According to transition-state theory on optB88-vdW//r2SCAN+rVV10, RuO4 adsorbed on a full inhibitor layer of butanoic acid (bound by nPrCOOH → C4H7O2* + ½ H2; 5.6 per nm²), less one molecule per cell, on bare TiN(100) (1.78 nm² cell) (remark: not checked against measurements; with estimated vibrations) has an E$_a$(molecular desorption, 250 °C) in the Arrhenius rate law of 4.57 eV, a base-10 logarithm of the rate constant for desorption of the intact molecule in s⁻¹ at 150 °C of -36.6, a base-10 logarithm of the rate constant for desorption of the intact molecule in s⁻¹ at 250 °C of -26.2 and a base-10 logarithm of the rate constant for desorption of the intact molecule in s⁻¹ at 350 °C of -19.1.

At the transition-state theory on ωB97M-V//r2SCAN+rVV10 level, tricarbonyl(trimethylenemethane)ruthenium adsorbed on a full inhibitor layer of aniline (bound by aniline + OH* → C6H6N* + H2O; 3.3 per nm²), less one molecule per cell, on hydroxylated hexagonal La$_2$O$_3$(0001) (10.0 OH/nm²) (1.20 nm² periodic slab model) (remark: not checked against measurements; the slab has a lower form; the surface has many forms, and lower ones may exist; with estimated vibrations) shows an E$_a$(molecular desorption, 250 °C) in the Arrhenius rate law of 0.81 eV, a base-10 logarithm of the rate constant for desorption of the intact molecule in s⁻¹ at 150 °C of 7.9, a base-10 logarithm of the rate constant for desorption of the intact molecule in s⁻¹ at 250 °C of 9.8 and a base-10 logarithm of the rate constant for desorption of the intact molecule in s⁻¹ at 350 °C of 11.0.

According to transition-state theory on r2SCAN+rVV10, MoCl5 adsorbed on a full inhibitor layer of imidazole (bound by imidazole → C3H3N2* + ½ H2; 6.1 per nm²) on clean W(110) surface (1.48 nm² periodic slab model) (remark: not checked against measurements; each molecule is taken to wait as the bound ion; the adsorbed precursor is ionized, so this holds only at about one per cell; with estimated vibrations) has an E$_a$(molecular desorption, 400 °C) in the Arrhenius rate law of 3.19 eV, a base-10 logarithm of the Arrhenius A factor for non-dissociative desorption in s⁻¹ at 400 °C of 16.8, a base-10 logarithm of the rate constant for desorption of the intact molecule in s⁻¹ at 250 °C of -13.9, a base-10 logarithm of the rate constant for desorption of the intact molecule in s⁻¹ at 400 °C of -7.0 and a base-10 logarithm of the rate constant for desorption of the intact molecule in s⁻¹ at 550 °C of -2.7.

According to transition-state theory on rev-vdW-DF2//r2SCAN+rVV10, tris(tert-butoxy)(hydroxy)silane adsorbed on a full inhibitor layer of aniline (bound by aniline → C6H6N* + ½ H2; 1.9 per nm²) on clean Ru(0001) surface (1.57 nm² periodic slab model) (remark: not checked against measurements; with estimated vibrations) has an E$_a$(molecular desorption, 250 °C) in the Arrhenius rate law of 1.25 eV, a base-10 logarithm of the rate constant for desorption of the intact molecule in s⁻¹ at 150 °C of 4.7, a base-10 logarithm of the rate constant for desorption of the intact molecule in s⁻¹ at 250 °C of 7.6 and a base-10 logarithm of the rate constant for desorption of the intact molecule in s⁻¹ at 350 °C of 9.5.

At the transition-state theory on rev-vdW-DF2//r2SCAN+rVV10 level, MoCl5 adsorbed on a full inhibitor layer of (dimethylamino)trimethylsilane (bound by SiMe3(NMe2) → SiC5H14N* + ½ H2; 2.0 per nm²) on clean Rh(111) surface (0.99 nm² periodic slab model) (remark: not checked against measurements; its electronic state is in doubt; r2SCAN+rVV10's magnetism here may be an artefact; the inhibitors move aside, over an unknown barrier; with estimated vibrations) shows an E$_a$(molecular desorption, 400 °C) in the Arrhenius rate law of 3.41 eV, a base-10 logarithm of the rate constant for desorption of the intact molecule in s⁻¹ at 250 °C of -14.4, a base-10 logarithm of the rate constant for desorption of the intact molecule in s⁻¹ at 400 °C of -7.1 and a base-10 logarithm of the rate constant for desorption of the intact molecule in s⁻¹ at 550 °C of -2.5.

According to transition-state theory on HSE06-D3(BJ)//r2SCAN+rVV10, tricarbonyl(trimethylenemethane)ruthenium adsorbed on a full inhibitor layer of (dimethylamino)trimethylsilane (bound by SiMe3(NMe2) → SiC4H12N* + CH3*; 0.9 per nm²) on bare noncrystalline Al$_2$O$_3$ (1.11 nm² periodic slab model) (remark: not checked against measurements; one patch of a glass that a learned potential made; with estimated vibrations) has an E$_a$(molecular desorption, 250 °C) in the Arrhenius rate law of 0.90 eV, a base-10 logarithm of the rate constant for desorption of the intact molecule in s⁻¹ at 150 °C of 6.8, a base-10 logarithm of the rate constant for desorption of the intact molecule in s⁻¹ at 250 °C of 8.9 and a base-10 logarithm of the rate constant for desorption of the intact molecule in s⁻¹ at 350 °C of 10.3.

At the transition-state theory on r2SCAN+rVV10 level, H2O adsorbed on a full inhibitor layer of aniline (bound by aniline + OH* → C6H6N* + H2O; 3.8 per nm²) on non-crystalline RuO$_2$ skin on Ru(0001) carrying 3.8 OH groups per nm² (native oxide of ruthenium, modelled) (1.57 nm² periodic slab model) (remark: this method missed its lab check on layers' densities and losses; its electronic state is in doubt; one patch of a glass that a learned potential made) shows an E$_a$(molecular desorption, 250 °C) in the Arrhenius rate law of 1.19 eV, a base-10 logarithm of the Arrhenius A factor for non-dissociative desorption in s⁻¹ at 250 °C of 17.1, a base-10 logarithm of the rate constant for desorption of the intact molecule in s⁻¹ at 150 °C of 3.0, a base-10 logarithm of the rate constant for desorption of the intact molecule in s⁻¹ at 250 °C of 5.7, a base-10 logarithm of the rate constant for desorption of the intact molecule in s⁻¹ at 350 °C of 7.5 and a base-10 logarithm of the rate constant for desorption of the intact molecule in s⁻¹ at 450 °C of 8.8.

According to transition-state theory on optB88-vdW//r2SCAN+rVV10, H2 adsorbed on amorphous Ta$_2$O$_5$ at an OH density of 4.7 per nm² on which Ru(cymene)(chd) has bound as O-Ru(cymene)(chd·H)* by taking H from a surface O-H* (1.27 nm² periodic slab model) (remark: not checked against measurements; one patch of a glass that a learned potential made; the slab has a lower form) has an E$_a$(molecular desorption, 250 °C) in the Arrhenius rate law of 0.06 eV, a base-10 logarithm of the rate constant for desorption of the intact molecule in s⁻¹ at 150 °C of 12.7, a base-10 logarithm of the rate constant for desorption of the intact molecule in s⁻¹ at 250 °C of 12.8, a base-10 logarithm of the rate constant for desorption of the intact molecule in s⁻¹ at 350 °C of 12.9 and a base-10 logarithm of the rate constant for desorption of the intact molecule in s⁻¹ at 450 °C of 12.9.

At the transition-state theory on rev-vdW-DF2//r2SCAN+rVV10 level, bis(cyclopentadienyl)ruthenium adsorbed on amorphous Si$_2$N$_2$O (1.7 NH$_2$/nm², 3.4 OH/nm², 3.4 NH/nm²) (1.18 nm² periodic slab model) (remark: not checked against measurements; one patch of a glass that a learned potential made; the slab has a lower form) shows an E$_a$(molecular desorption, 250 °C) in the Arrhenius rate law of 0.56 eV, a base-10 logarithm of the rate constant for desorption of the intact molecule in s⁻¹ at 150 °C of 9.8, a base-10 logarithm of the rate constant for desorption of the intact molecule in s⁻¹ at 250 °C of 11.1, a base-10 logarithm of the rate constant for desorption of the intact molecule in s⁻¹ at 350 °C of 12.0 and a base-10 logarithm of the rate constant for desorption of the intact molecule in s⁻¹ at 450 °C of 12.6.

According to transition-state theory on optB88-vdW//r2SCAN+rVV10, tetrakis(dimethylamido)hafnium adsorbed on a full inhibitor layer of butylphosphonic acid (bound by BuPO3H2 + OH* → PC4H10O3* + H2O; 3.4 per nm²), less one molecule per cell, on amorphous MoO3 with 4.1 OH per nm² (a model of molybdenum's native oxide) (1.46 nm² cell) (remark: not checked against measurements; its electronic state is in doubt; may be too low, as electrons probably enter the slab's coarsely sampled conduction band; one patch of a glass that a learned potential made; the reference layer relaxed to a lower form; with estimated vibrations) has an E$_a$(molecular desorption, 250 °C) in the Arrhenius rate law of 1.96 eV, a base-10 logarithm of the rate constant for desorption of the intact molecule in s⁻¹ at 150 °C of -2.9, a base-10 logarithm of the rate constant for desorption of the intact molecule in s⁻¹ at 250 °C of 1.6 and a base-10 logarithm of the rate constant for desorption of the intact molecule in s⁻¹ at 350 °C of 4.6.

According to transition-state theory on optB88-vdW//r2SCAN+rVV10, MoO2Cl2 adsorbed on a full inhibitor layer of octylphosphonic acid (bound by OctPO3H2 → PC8H18O3* + ½ H2; 5.9 per nm²) on clean Mo(110) surface (1.54 nm² periodic slab model) (remark: not checked against measurements; with estimated vibrations) has an E$_a$(molecular desorption, 400 °C) in the Arrhenius rate law of 0.51 eV, a base-10 logarithm of the rate constant for desorption of the intact molecule in s⁻¹ at 250 °C of 11.5 and a base-10 logarithm of the rate constant for desorption of the intact molecule in s⁻¹ at 400 °C of 12.6.

According to transition-state theory on r2SCAN+rVV10, HfCl4 adsorbed on a full inhibitor layer of pinacolborane (bound by HBpin + H* → BC6H12O2* + H2; 3.3 per nm²), less one molecule per cell, on OH-terminated amorphous HfO$_2$ (6.7 OH nm⁻²) (1.19 nm² periodic slab model) (remark: not checked against measurements; it binds more strongly between the inhibitors; one patch of a glass that a learned potential made; with estimated vibrations) has an E$_a$(molecular desorption, 250 °C) in the Arrhenius rate law of 0.47 eV, a base-10 logarithm of the Arrhenius A factor for non-dissociative desorption in s⁻¹ at 250 °C of 16.5, a base-10 logarithm of the rate constant for desorption of the intact molecule in s⁻¹ at 150 °C of 10.8, a base-10 logarithm of the rate constant for desorption of the intact molecule in s⁻¹ at 250 °C of 11.9 and a base-10 logarithm of the rate constant for desorption of the intact molecule in s⁻¹ at 350 °C of 12.6.